1. Ni4Zn in I4/m, (110) surface, 11.8 Å film: optPBE-vdW near-Fermi-level density of states (DOS, window half-width ≈ 0.2 eV) 1.403 states/eV per atom, spin polarization near the Fermi level -60.57 %, largest local magnetic moment (spin contribution) 0.519 μB
2. TiNiSi-type LaPdSn, (001) surface plane, 15.8 Å thick film: HSE06 near-Fermi-level density of states (DOS, window half-width ≈ 0.2 eV) 0.445 states/eV per atom
3. tetragonal Sc2HfRu3 in P4/mmm, (101) surface plane, 9.1 Å thick film: HSE06 near-Fermi-level density of states (DOS, window half-width ≈ 0.2 eV) 0.417 states/eV per atom
4. orthorhombic Fe5As in Cmmm, (010) surface plane, 17.8 Å thick film: BEEF-vdW near-Fermi-level density of states (DOS, window half-width ≈ 0.2 eV) 0.925 states/eV per atom, spin polarization near the Fermi level -19.16 %, largest local magnetic moment (spin contribution) 2.634 μB
5. rhombohedral ScIr2Ga4 in R-3m: TASK near-Fermi-level density of states (DOS, window half-width ≈ 0.2 eV) 0.385 states/eV per atom
6. monoclinic Hf2PtGa2 in C2/m, (100) surface plane, 9.0 Å thick film: PBEsol near-Fermi-level density of states (DOS, window half-width ≈ 0.2 eV) 0.753 states/eV per atom
7. MoRhP in Pnma, (010) surface, 5.8 Å film: PBEsol near-Fermi-level density of states (DOS, window half-width ≈ 0.2 eV) 0.762 states/eV per atom
8. tetragonal Hf5Fe4Zn in P4/mmm: vdW-DF3-opt1 (remark: doubtful) near-Fermi-level density of states (DOS, window half-width ≈ 0.2 eV) 0.461 states/eV per atom
9. TaNbCrRu, thin (110)-oriented layer, thickness ~11 Å, Ti replacing the outermost Cr atoms: PBEsol near-Fermi-level density of states (DOS, window half-width ≈ 0.2 eV) 0.911 states/eV per atom
10. tetragonal Rh4CoGa5 in P4/mmm, (110) surface plane, 4.2 Å thick film: PBEsol near-Fermi-level density of states (DOS, window half-width ≈ 0.2 eV) 0.813 states/eV per atom, spin polarization near the Fermi level -27.40 %, largest local magnetic moment (spin contribution) 1.081 μB
11. trigonal PtNi2Cu3 in P3m1, (11-20) surface plane, 3.9 Å thick film: PBEsol near-Fermi-level density of states (DOS, window half-width ≈ 0.2 eV) 1.169 states/eV per atom, spin polarization near the Fermi level -53.48 %, largest local magnetic moment (spin contribution) 0.776 μB
12. rhombohedral TaVMoC2 in R3m, (11-20) surface plane, 7.6 Å thick film: HISS+SOC near-Fermi-level density of states (DOS, window half-width ≈ 0.2 eV) 0.399 states/eV per atom
13. orthorhombic Zr3TaSi2 in Fmm2, (110) surface plane, 4.5 Å thick film: rMS-RPBEl near-Fermi-level density of states (DOS, window half-width ≈ 0.2 eV) 0.908 states/eV per atom
14. Pd5Sn, thin (110)-oriented layer, thickness ≈ 9 Å, indexed as {111} in the underlying cubic cell, Cu substituted for the outermost Pd: HSEsol near-Fermi-level density of states (DOS, window half-width ≈ 0.2 eV) 0.264 states/eV per atom
15. VMo6 in R-3m, (0001) surface, 12.6 Å film: r²SCAN near-Fermi-level density of states (DOS, window half-width ≈ 0.2 eV) 0.808 states/eV per atom
16. CoCr2Se4 in C2/m: r²SCAN near-Fermi-level density of states (DOS, window half-width ≈ 0.2 eV) 0.380 states/eV per atom, spin polarization near the Fermi level 47.03 %, largest local magnetic moment (spin contribution) 3.076 μB